DFT results

Task: estimate the HSE result for a (100) slab of Ni₇GaAs₂ [I4/mmm] (film 3.6 angstroms in thickness) (remark: doubtful: the cells may differ in a second way, such as a distortion that only some of them made, so their differences needn't come from the stated change).
Answer: density of states within about 0.2 eV of the Fermi level 0.278 states/eV per atom

Task: estimate the r²SCAN result for a (101̄0) slab of Ca₂MgRh₃ [P6₃/mmc] (film 14.2 angstroms in thickness).
Answer: mean distance to the nearest neighbour 2.731 Å, distance between the film's outermost nuclei 13.00 Å and shortest distance between two atoms 2.556 Å

Task: estimate the r²SCAN result for titanium-site bismuth (BiTi) in a sheet of HfTi₂Te₆ (on 1 of 8 sublattice sites).
Answer: substitution energy 2.4 eV

Q: What does BEEF-vdW give for a (010) slab of HgZn₂S₃ [Fdd2] (film 11.7 angstroms in thickness) (remark: doubtful: it includes the strain energy of another functional's geometry)?
A: The surface energy is 0.4 J/m².

Task: estimate the r2SCAN+SOC result for a neutral Ru-on-Ta antisite in TaRuP [Pnma] (24-atom cell).
Answer: density of states within about 0.4 eV of the Fermi level 0.357 states/eV per atom

Task: estimate the LDA result for Sr₂Na₄SeS₃ [Cm] (remark: doubtful: it includes the strain energy of another functional's geometry).
Answer: energy of mixing from SrNa2S2 and SrNa2Se2 in the P-3m1 structure 4.085 meV/atom

Q: What does HSE give for magnesium-site aluminum (AlMg) (site 2 of 2) in Mg₂Cd₂HgS₅ [P1] (on 1 of 6 sublattice sites)?
A: The calculated widest gap near the Fermi level is 2.061 eV and the calculated gap between filled and empty levels is 0.000 eV.

Q: What does GGA-PBEsol give for a neutral sulfur vacancy (VS) (next to 3 Hg and 1 Zn) in HgZnSSe [Pm] (relative to the pure elements, supercell of 32 atoms)?
A: The formation energy is 1.3 eV.